Calculated properties

## monoclinic NbInO<sub>4</sub>(001) (space group P2/c), 5.1 Å thick layer
PBEsol results
IP: 7.0 eV

## trigonal Al<sub>3</sub>In<sub>3</sub>SbP<sub>2</sub>As<sub>3</sub>(10-10) (space group P31m), 6.2 Å thick layer
PBEsol results
IP: 5.3 eV

## monoclinic GaInS<sub>3</sub>(001) (space group C2/m), 14.0 Å thick layer
HSE06 results
IP: 6.2 eV

## α-quartz SiO<sub>2</sub>(0001), 5.5 Å thick layer
PBE results
IP: 8.3 eV
measured: SiO2 (amorphous): ionisation energy 9.4 eV

## trigonal GaIn<sub>2</sub>As<sub>2</sub>Sb(11-20) (space group P3m1), 4.3 Å thick layer
PBEsol results
IP: 5.1 eV

## orthorhombic ordered In<sub>0.5</sub>Ga<sub>0.5</sub>Sb(100) (space group Pmn2<sub>1</sub>), 4.4 Å thick layer
LDA results
IP: 5.2 eV

## CdGeN<sub>2</sub>, (11-20)-cut slab, film thickness ~8 Å, plane indexed on the ordered lattice
PBEsol results
IP: 5.0 eV

## InGa2Al2Sb5 (space group R3m), (11-20) surface, 8.8 Å film
r²SCAN0+D4 results
IP: 5.5 eV

## SrCaTi2O6 (space group I-42m), (100) surface, 8.2 Å film
r2SCAN results
IP: 6.4 eV

## trigonal CdMgSTe(11-20) (space group P3m1), 4.3 Å thick layer
PBEsol+D3(BJ) results
IP: 6.1 eV

## β-Nb<sub>3</sub>Br<sub>8</sub>, 2D form, 2-layer
PW91 results
IP: 4.4 eV

## rhombohedral WSSe (space group R3m), 2D form, 3-layer
LDA results
remark: doubtful
IP: 5.8 eV

## orthorhombic Zn<sub>2</sub>MgO<sub>3</sub>(001) (space group Immm), 18.0 Å thick layer
PBEsol results
IP: 5.8 eV

## CaAl2Si2-type BaCd2As2 (space group P-3m1), (10-11) surface, 6.9 Å film
r2SCAN results
IP: 4.3 eV

## HfTiO4 (space group P21), (100) surface, 4.9 Å film
PBE+U results
IP: 7.3 eV

## 4H-SnS<sub>2</sub>, 2D form, 3-layer
PBEsol+D3 results
remark: doubtful
IP: 6.9 eV
measured: SnS2 (P-3m1): ionisation energy 6.44 eV (single crystal, 300 K, slight surface contamination, possible band bending, XPS)